DFT results

Q: What does r2SCAN+rVV10 give for an unsupported 6-cation-layer ZrO2 (010) slab cleaved from the monoclinic P21/c phase (biaxially strained by +1.5%, no adsorbates) (remark: not checked against measurements; the k-mesh can miss a band edge)?
A: The ionisation energy (mean of both faces) is 8.04 eV, the electron affinity (mean of both faces) is 4.09 eV and the calculated band gap (counting any surface states) is 3.95 eV.

Task: estimate the HSE06 on r2SCAN+rVV10 geometries result for an isolated slab with 6 metal-atom layers built from bulk non-polar Pbcn Hf0.5Zr0.5O2 in the (100) orientation (indexing basis (a, b, c) = (4.9, 5.7, 5.2) Å, interleaved Hf and Zr planes, ε∥ = -1.5% (biaxial), both faces bare) (remark: not checked against measurements; it may have no barrier to the lower form; only metastable; the k-mesh can miss a band edge).
Answer: ionisation energy (face with the higher vacuum level) 8.47 eV, ionisation energy (face with the lower vacuum level) 7.99 eV, electron affinity (face with the higher vacuum level) 3.34 eV, electron affinity (face with the lower vacuum level) 2.86 eV and calculated band gap (counting any surface states) 5.13 eV